DFT results

* interstitial F in a stack of amorphous HfO2 between Ru(0001) electrodes, 7.4 Å from the electrode's outer plane at interface 1, in the amorphous HfO2, 10.5×10¹³ per cm²: LAK (remark: one site in one model; includes another atom's leaving its site; includes a wider rearrangement of the stack; far spins add noise; only one void was searched; not checked against measurements) E^f at EF of the metal electrode, vs. F2 molecules -4.65 eV
* cubic In2O3 (space group Ia-3) in which Ti replaces 1.56% of the In atoms (4.8×10²⁰ cm⁻³), periodic array of neutral dopants, site beside 6 O, at the undoped r2SCAN lattice, site symmetry 2, no spin-orbit coupling: r2SCAN (remark: not checked against measurements; another form is close in energy, and other methods may prefer it) Fermi level position above the conduction band edge of the undoped host in the rigid-band approximation (RBA) at the same electron count 0.845 eV, D(EF) for rigid bands of the pure host at matched electron density 1.1e+21 per eV per cm³
* trisilylamine adsorbed on Ge(100)-(2×1), with one Cl on each dimer atom, coverage 0.78 per nm², intact: r²SCAN+rVV10 (remark: not checked against measurements; at best metastable, as a reacted form is lower in r2SCAN+rVV10) adsorption energy, defined as E(adsorbate/surface) − E(surface) − E(free adsorbate) -0.35 eV
* reconstructed hydroxylated hexagonal La2O3(0001) (OH-terminated) with 2.5 OH/nm² replaced by Cl, 1.20 nm² cell: r²SCAN+rVV10 (remark: a rebuilt layer, which a real surface needn't reach) number of back bonds broken in the simulation cell 3
* uncovered (110) face of tantalum, N atom (in C6H18HfN3; bonded to 2 C and Hf, and to Ta of the surface; one of 2 alike) of the adsorbed product of the step Hf(NMe2)4 → Hf(NMe2)3* + NMe2*, coverage 0.81 per nm²: r²SCAN+rVV10 (remark: the product may have lower forms) nitrogen–carbon bond length 1.48 angstrom, nitrogen–hafnium bond length 2.16 angstrom, N(adsorbate)-Ta(surface) bond distance 2.30 angstrom, vertical position with respect to the top non-H surface atom prior to adsorption 2.6 angstrom
* 5-layer stack of H-MoTe2 in AbA BcB AbA CaC AbA stacking, sites lettered from the bottom, anions in capitals: optB86b-vdW (remark: not checked against measurements; sensitive to the choice of valence shells) interlayer spacing between layers 1 and 2 from the bottom (nearest atomic planes) 3.447 angstrom, interlayer spacing between layers 2 and 3 from the bottom (nearest atomic planes) 3.449 angstrom, interlayer spacing between layers 3 and 4 from the bottom (nearest atomic planes) 3.450 angstrom, interlayer spacing between layers 4 and 5 from the bottom (nearest atomic planes) 3.449 angstrom
* bare InAs (110) substrate, O atom (in ClMoO2; bonded to Mo, and to In of the surface; one of 2 alike) of the adsorbed product of the step MoO2Cl2 → MoO2Cl* + Cl*, coverage 0.64 per nm²: r²SCAN+rVV10 (remark: the product may have lower forms) oxygen–molybdenum bond length 1.72 angstrom, O(adsorbate)-In(surface) bond distance 2.42 angstrom, vertical position with respect to the top non-H surface atom prior to adsorption 0.8 angstrom
* otherwise hydrogen-terminated Si(111) surface, reaction Br* + H* → HBr(g) (recombinative desorption) at two neighbouring top atoms (Si-Br and Si-H), 1.15 nm² cell: HSE06-D3(BJ)//r²SCAN+rVV10 (remark: r2SCAN+rVV10 missed its lab check on barriers; the products lie above the transition state; the saddle covers only part of the step) overall energy barrier including desorption (largest rise from any state to a subsequent one) 3.31 eV
* a single Sn adatom on bare β-Si3N4(0001): r²SCAN+rVV10 (remark: this method missed its lab check on barriers; the surface is metastable, as it has a lower form) lowest-barrier direction's hop activation energy 0.732 eV
* Ti5Si3 (P6_3/mcm), interstitial Cl, most stable site, Cl next to 6 Ti, Cl taken from HCl with release of H2: RPBE on rescaled r²SCAN geometries (remark: not checked against measurements) dissolution energy neglecting zero-point vibrations -0.14 eV, solution energy including r2SCAN zero-point energy -0.13 eV
* amorphous InGaZnO4 cooled from the melt at 3 K/ps, O atom (bonded to 1 In, 1 Ga and 1 Zn at 1.88 to 2.05 Å), defect-free, quenched sample 6: LAK on r²SCAN geometries (remark: such values missed their lab check; a learned potential made the glass) C_Q(¹⁷O) 5.51 MHz
* h-BN (P6_3/mmc), B antisite on the N site complexed with O at the N position, at the measured lattice, charge 0, spin 1/2, about C1 symmetry, nucleus: N with 3 B at 1.44 to 1.45 Å, 3.25 Å from the atom with the most spin: DD-PBE0 on HSE06 geometries ¹⁴N isotropic hyperfine coupling constant 3.39 MHz, ¹⁴N anisotropic hyperfine constant b (A∥ = a + 2b) 0.85 MHz, ¹⁴N nuclear quadrupole coupling constant -0.12 MHz, site spin magnetisation (Voronoi-cell integration) 0.017 electrons
* a-InGaZnO (In:Ga:Zn = 3:2:1), O atom (bonded to 2 In and 2 Ga; 3.11 Å from the defect) at an O vacancy holding one H (charge -1; as H on metal; the missing O was bonded to 1 In, 1 Ga and 1 Zn; nearest metals In at 1.7 Å, Ga at 1.8 Å, Ga at 2.7 Å, Ga at 3.1 Å and In at 3.7 Å): r2SCAN (remark: such values missed their lab check; a learned potential made the glass; metals trap two of the electrons, and in HSE06 such forms are almost never as stable as charge +1; includes a lasting rearrangement of the glass) C_Q(¹⁷O) -2.16 MHz, η (EFG) 0.50
* uncovered (0001) face of ruthenium, Cl atom (bonded to P) of intact adsorbed PCl3, coverage 0.99 per nm²: r²SCAN+rVV10 (remark: at best metastable, as a reacted form is lower) chlorine–phosphorus bond length 2.05 angstrom, vertical position with respect to the top non-H surface atom prior to adsorption 3.9 angstrom
* Ga-Zn-O in the amorphous phase (Ga:Zn at. ratio 1:2), Zn atom (bonded to 4 O; 3.14 Å from the defect) at an O vacancy (charge 0; the missing O was bonded to 4 Zn; nearest metals Zn at 1.4 Å, Zn at 1.4 Å, Zn at 1.7 Å, Zn at 3.1 Å and Zn at 3.4 Å): r2SCAN (remark: not checked against measurements; a learned potential made the glass; with the core hole its sign may differ) initial-state ΔBE(Zn 1s) vs. the Zn mean in the defect-free film 0.54 eV, initial-state Zn 1s core-level shift (CLS) from the same atom's binding energy in the pristine structure 0.00 eV
* hydroxylated monoclinic HfO2(001), with 7.6 bridging OH per nm², after replacing 1.9 OH per nm² by Br, 1.05 nm² cell: r²SCAN+rVV10 HOMO level of the slab's upper half relative to vacuum -6.86 eV, CBM of the slab's upper half vs. vacuum -2.69 eV
* reaction Al(CH3)2(Cp)* → Al(CH3)2* + (Cp)* on Al/Cu-terminated η2-CuAl(001) (axes b < c < a): rev-vdW-DF2 (remark: this method puts whole depositions too far uphill) surface reaction energy ΔE, each adsorbate in its own cell -0.24 eV
* zinc-blende InP, O at the P position complexed with Si at the In position, charge 0, Cs symmetry, local vibrational mode: the 7th highest of 8, in a phonon gap: r2SCAN kinetic energy distribution (KED) fraction for the O atom in the defect 0.26, squared amplitude of the normalised mass-weighted eigenvector on a P atom 2.30 Å from the defect Si, larger of 2 such values 0.22, lower of the kinetic energy distribution (KED) fractions for the 2 phosphorus atoms 2.30 Å from the defect's silicon 0.20, kinetic energy distribution (KED) fraction for the Si atom in the defect 0.11, squared amplitude of the normalized mass-weighted eigenvector on a P atom 2.40 Å from the defect Si 0.08, angular deviation from ⟨110⟩ of the motion of the oxygen atom in the defect 2 °
* Zn2SnO4 (P4122) with W at 1.5×10²¹ cm⁻³ on 6.25% of Zn sites, periodic array of neutral dopants, site beside 6 O, at the undoped r2SCAN lattice, site symmetry 2, no spin-orbit coupling: TASK on r²SCAN geometries (remark: not checked against measurements) W contribution to the conduction band minimum 8.4 %, conduction-band-edge spin splitting ΔEc (minority − majority) 0.022 eV
* α-cristobalite SiO2(101) with 4.9 single silanols per nm², band of the O-H stretch of weakly hydrogen-bonded OH bonded to Si (2 modes per cell) at the reacting site after the step In-O-H* + HfCl4 → In-O-HfCl3* + HCl (earlier: InMe3 binds at O-H and loses Me as CH4, then H2O replaces the grafted group's Me with OH, releasing CH4 (twice)), 1.6 nm² cell: PBEsol (remark: such values missed their lab check in r2SCAN+rVV10; another conformer than in r2SCAN+rVV10; the product may have lower forms) harmonic vibrational frequency (intensity-weighted average) 3498 cm-1
* the aqueous cleavage of the Si-O bond of Si(OH)3-OTi(OH)3 (a cluster model of a silicate of Ti) by HF, 3 further explicit waters, etchant at 1 mol/L, associative path: r²SCAN-D4/SMD//B3LYP-D4 (remark: this method missed its lab check; the metal has fewer neighbors than in many solids, so may react far more easily than its film; the metal may hold too few waters; forms with a further bridge, which can be much lower, were left out) ΔG‡(25 °C, largest rise from reactants or any earlier minimum) 42.5 kJ/mol, log10(k_Eyring/s⁻¹) per bond at 25 °C with 1 mol/L etchant 5.3
* AlAs (F-43m) with Si on 6.25% of the As sites (1.4×10²¹ cm⁻³), periodic array of neutral dopants, at the undoped r2SCAN lattice, no spin-orbit coupling: TASK on r²SCAN geometries (remark: the same calculation in HSE06 missed its lab check) calculated Δ(EC − EV) of the pristine host with the same density p of jellium-compensated holes 0.056 eV, optical effective mass of the undoped host with the same number of holes in a jellium background 0.579 m_0, unscreened intraband plasma energy ħω_p of the undoped host cell charged with an equal number of holes in jellium 1.80 eV
* a-InGaZnO (In:Ga:Zn = 2:3:1), Ga atom (neighbours O at 1.82, 1.84 and 1.85 Å; nearest metal In at 2.96 Å; 2.19 Å from the defect) at an O vacancy with one H 4.0 Å away (charge 0; as H on metal; the missing O was bonded to 2 In and 2 Ga; the metals nearest to the vacant site are In at 1.7 Å, Zn at 1.8 Å, Ga at 2.2 Å, Ga at 3.2 Å and Ga at 3.6 Å): HSE06 on r²SCAN geometries (remark: a learned potential made the glass; it may ionize in a larger cell; this form is never the stable one in HSE06) site-projected s spin magnetisation (PAW sphere) 0.034 electrons, atomic p spin population (PAW sphere) 0.056 electrons, d-orbital spin population in the atom's PAW sphere 0.021 electrons
* zircon (ZrSiO4), La at the Zr position complexed with a vacancy on the O sublattice, charge +2, spin 1/2, about C1 symmetry, nucleus: La with 7 O at 2.28 to 2.44 Å, part of the defect, 4.85 Å from the atom with the most spin: HSE06 (remark: the defect's images may have set the spin's place; the isotropic part lacks core polarization) A_iso(¹³⁹La) 12.8 MHz, anisotropic ¹³⁹La hyperfine coupling constant b (A∥ = a + 2b) 7.84 MHz
* the reaction RhO(Cp)* → Rh(Cp)* + O* on Rh(100): optB88-vdW//rev-vdW-DF2 (remark: the same calculation in rev-vdW-DF2 missed its lab check; a bond is so stretched that an adsorbate may be little more than its pieces; the barrier may be far too high, as the path may not begin at the reactant's lowest pose) Ea from the adsorbed reactant 0.70 eV
* [Ba(C6H5O7)(H2O)5]⁻ anion in water, dodecahedral, singlet, ligand bound by 1 alcohol OH and 2 carboxyl O, protonated at coordinated alcohol O; ligand, in any protonation state: citrate: ωB97M-V/SMD//B3LYP-D4 with 12 explicit outer waters combined IAO charge of all outer-sphere H2O molecules -0.23 e
* hydroxylated (0001) surface of α-Al2O3 at a bridging OH coverage of 15.3 nm⁻², band of the O-H stretch of hydrogen-bonded OH bonded to two Al (2 modes per cell) at the reacting site before the step O-H* + (O)2HfCl2* → (O)3HfCl* + HCl (earlier: HfCl4 binds at O-H and loses Cl as HCl, then the grafted group loses Cl as HCl to another O-H), 1.4 nm² cell: rev-vdW-DF2 (remark: such values missed their lab check in r2SCAN+rVV10) harmonic vibrational frequency (intensity-weighted average) 3456 cm-1
* excess argon atom in a-Ru50Ta50, in one cell, at the most stable site, with nearby atoms Ru 2.44, Ru 2.67, Ta 2.67, Ru 2.75, Ta 2.75, Ta 2.77 Å away, without zero-point energy: PBEsol on rescaled r²SCAN geometries (remark: not checked against measurements; a site's energy may be too low, if the glass itself settled; a most stable site has a host atom moved to another place, and a lower one may have been missed; a learned potential made the glass) minimum solution energy per Ar atom, referenced to gaseous Ar 5.96 eV
* a-InGaZnO (In:Ga:Zn = 5:1:3), In atom (bonded to 6 O; 3.44 Å from the defect) at an O vacancy holding one H (charge -1; as H on metal; the missing O was bonded to 3 In and 1 Zn; nearest metals In at 1.6 Å, In at 2.0 Å, Zn at 2.1 Å, In at 2.7 Å and In at 3.4 Å): r2SCAN (remark: not checked against measurements; a learned potential made the glass; it may ionize in a larger cell; metals trap two of the electrons, and in HSE06 such forms are almost never as stable as charge +1; without the cell's charged background, about 0.2 eV higher per unit of positive charge; with the core hole its sign may differ) initial-state ΔBE(In 1s) vs. the In mean in the defect-free film 0.01 eV, initial-state In 1s core-level shift (CLS) from the same atom's binding energy in the pristine structure -0.07 eV
* TaAl3 (I4/mmm), D022 structure, in compression along [001], other stresses relaxed: r2SCAN ΔV/V0 at a compressive strain of 0.8% -0.5 %, ΔV/V0 at a compressive strain of 2% -1.3 %, ΔV/V0 at a compressive strain of 4% -2.6 %, ΔV/V0 at a compressive strain of 6% -3.6 %, ΔV/V0 at a compressive strain of 8% -4.6 %, ΔV/V0 at a compressive strain of 10% -5.4 %
* product complex for the gas-phase ligand-exchange reaction Mo(CH3)2F4 + Al(CH3)3 → Mo(CH3)3F3 + Al(CH3)2F, singlet: ωB97X-D3(BJ) entropy with respect to the infinitely separated reactants (298 K, 1 bar) -201.1 J/(mol K), internuclear distance R(F–Al) of the additional bond between the two reactant fragments 1.80 angstrom, MBO of the extra F–Al bond between the two reactants 0.58, overall charge on the first reactant's atoms by Hirshfeld (stockholder) partitioning 0.01 e
* the third transition state in the aqueous cleavage of the Ta-O bond of TaO(OH)2-OTaO(OH)2 (a cluster model of Ta2O5) by H2O2 (keeping its O-O bond), 3 further explicit waters, etchant at 1 mol/L, a path on which the metal first binds the new group; at this point: 2 H transfers: ωB97M-V/SMD//B3LYP-D4 Wiberg bond index of the Ta–O bond to the leaving group 0.71, IAO-derived charge of the tantalum center 1.95 e, charge of the departing O atom in the intrinsic atomic orbital basis -0.85 e